Computed values

Ga9Zn5Ge5BN20 (I-4) | DFT-r2SCAN | G: 113 GPa | Young's modulus: 285 GPa
HfSc2Se6 (P-31m) | r2SCAN+rVV10 | minimum principal-axis plasma energy ħω_p,min: 2.92 eV | plasma frequency anisotropy ωp,mid/ωp,max along the principal axes: 1 | flat-surface solar absorptance: 61 % | visible light transmission (VLT) at 200 nm film thickness: 6 % | plasmonic figure of merit −ε′/ε″ at 555 nm: 0.00 | reflectance at 555 nm: 20 %
Os2IrO6 (P42/mnm) | r2SCAN, intrinsic part, bands filled at 300 K | r2SCAN SHC: -248 ħ/e S/cm | r2SCAN spin Hall conductivity with spin polarization parallel to the spin current: 31 ħ/e S/cm
Ta2Ti2Zn2CaO12 (R-3) | DFT-HSE06 | electronic dielectric constant: 4.16 | minimum optical phonon frequency at q = 0: 64 cm⁻¹ | max. Gamma-point phonon frequency (incl. LO/TO splitting): 784 cm⁻¹
VNb3O8 (P-4m2) | DFT-r2SCAN | magnetic moment: 0.02 μ_B/atom
Zr2N (I41/amd) | DFT-r2SCAN | magnetic moment: 0.00 μ_B/atom
ScYTe6 (Pmmn) | r2SCAN+rVV10 | plasma frequency anisotropy ωp,mid/ωp,max along the principal axes: 0.99 | flat-surface solar absorptance: 42 % | visible light transmission (VLT) at 10 nm film thickness: 52 % | plasmonic figure of merit −ε′/ε″ at 1064 nm: 2.34 | reflectance at 1064 nm: 70 % | reflectivity difference ΔR between polarisations at λ = 1064 nm: 63 points
Pt3NiO4 (Fmmm) | r2SCAN+U | largest local moment: 1.48 Bohr magnetons | Js: 0.00 T | abs(P(EF)): 0.00 % | E(lowest non-FM order) − E(FM): -4 meV per magnetic atom
Cr2SiO5 (I41/amd), temperature: 600 | DFT-HSE06 | HSE06-BTE ratio of four-phonon to total scattering for heat-conducting modes at T = 600 K: 9.3 % | MFP below which phonons contribute 50% of κ_lat at 600 K (HSE06, BTE): 27.0 nm
NbBaF7 (P21/m), gap: HSE06, wavelength: 589, thickness: 500 | r2SCAN+rVV10 with independent particles and HSE06's gap, where absorption reaches 1 per μm (remark: by direct transitions alone, 0.13 eV above the indirect gap) | optical absorption edge taken at α = 1 μm⁻¹: 7.08 eV
zinc blende Ge0.5Si0.5 (F-43m) | PBEsol, with HSE06's band energies | ambipolar carrier mobility: 1073 cm2/V·s
C54 TiSi2 (Fddd) | r2SCAN, for the best-conducting or the mean polarisation (remark: above a zero of ε1 at 1.10 eV that is too damped to count) | energy of the lowest-lying plasmon mode for the most conducting or the mean polarization: 19.51 eV
Hf2SrN3 (Immm) | DFT-r2SCAN | width of the transparency window above the lowest plasmon: 0.77 eV | hyperbolic bandwidth: 0.00 eV | C* value in CIELAB colour space: 37 | lightness in CIE L*a*b* colour space: 34 | a* (redness/greenness): 27 | colour coordinate b*: -26
Be3Mg (Pm-3m) | DFT-PBEsol | density: 1.89 g/cm^3 | energy relative to competing phases: 445 meV/atom | DOS at the Fermi level: 0.27 per eV per atom
PtOs2Re7 (Amm2) | DFT-r2SCAN | magnetic moment: 0.00 μ_B/atom
NaSi3As3 (Pbam) | r2SCAN+rVV10 | bulk modulus B: 35 GPa